{"compound": "monoclinic ScTaO₃S", "space_group": "Cm", "method": "r²SCAN+rVV10", "ΔH_f [eV per atom]": -2.96}
{"compound": "HfSi2N4", "space_group": "R-3", "method": "r²SCAN+rVV10", "ΔH_f [eV per atom]": -1.45}
{"compound": "monoclinic InGe₂", "space_group": "C2/m", "method": "r²SCAN", "ΔH_f [eV per atom]": 0.02}
{"compound": "orthorhombic Mo₁₃Si₂", "space_group": "Pnnm", "system": "non-spin-polarized", "method": "r²SCAN", "ΔH_f [eV per atom]": -0.04}
{"compound": "trigonal TiSe₂", "space_group": "P-31m", "method": "r²SCAN+rVV10", "ΔH_f [eV per atom]": -1.16}
{"compound": "monoclinic TiWN₃", "space_group": "C2/m", "method": "r²SCAN", "ΔH_f [eV per atom]": -1.03}
{"compound": "rhombohedral Cr₂SiOSe₄", "space_group": "R3m", "method": "r²SCAN+rVV10", "ΔH_f [eV per atom]": -1.13}
{"compound": "tetragonal MnRhZnSn", "space_group": "I-4m2", "method": "r²SCAN", "ΔH_f [eV per atom]": -0.27}
{"compound": "tetragonal Ti₅As₂", "space_group": "P4/mmm", "method": "r²SCAN+rVV10", "ΔH_f [eV per atom]": -0.56}
{"compound": "hexagonal K₇Nb₄Se₁₂", "space_group": "P-62m", "method": "r²SCAN+rVV10", "ΔH_f [eV per atom]": -1.14}
{"compound": "zinc-blende NiC", "method": "r²SCAN+rVV10", "ΔH_f [eV per atom]": 0.92}
{"compound": "hexagonal BaTiS₃", "space_group": "P6₃cm", "method": "r²SCANh", "ΔH_f [eV per atom]": -1.99}
{"compound": "rhombohedral WMnB₄", "space_group": "R-3m", "method": "r²SCAN", "ΔH_f [eV per atom]": -0.34}
{"compound": "Nb2Cr4C3", "space_group": "P4/mmm", "system": "no spin", "method": "r²SCAN", "ΔH_f [eV per atom]": -0.04}
{"compound": "orthorhombic NaCaBiO₄", "space_group": "Imma", "method": "HSE", "ΔH_f [eV per atom]": -1.66}
{"compound": "HfGe3", "space_group": "Cmcm", "method": "r²SCAN", "ΔH_f [eV per atom]": -0.21}
{"compound": "cubic Ti₃MnFe₂C", "space_group": "Fd-3m", "method": "r²SCAN", "ΔH_f [eV per atom]": -0.36}
{"compound": "TlTiTe2", "space_group": "P-3m1", "method": "r²SCAN", "ΔH_f [eV per atom]": -0.67}
{"compound": "monoclinic Rb₅K₄Pt₂C₄I₅", "space_group": "C2/m", "method": "r²SCAN+rVV10", "ΔH_f [eV per atom]": -0.88}
{"compound": "orthorhombic Bi₂O₃", "space_group": "Pnnm", "system": "non-spin-polarized", "expt.": "Bi2O3 (P21/c): formation enthalpy = -577 kJ/mol (298 K)", "method": "r²SCAN", "ΔH_f [eV per atom]": -1.23}
{"compound": "SrYO2", "space_group": "P-1", "method": "r²SCAN", "ΔH_f [eV per atom]": -3.10}
{"compound": "orthorhombic Rb₃Li₂I₅", "space_group": "Pnma", "method": "r²SCAN", "ΔH_f [eV per atom]": -1.55}
{"compound": "hexagonal CoIr", "space_group": "P-6m2", "method": "r²SCAN", "ΔH_f [eV per atom]": 0.01}
{"compound": "monoclinic Ga₂O₂(SeO₃)", "space_group": "C2/m", "method": "r²SCAN+rVV10", "ΔH_f [eV per atom]": -1.62}